| crystal | symmetry | method | volume [Å^3/atom] |
|---|---|---|---|
| ordered MnAs1.5P2.5 | #1 | hybrid DFT (HSE06) | 15 |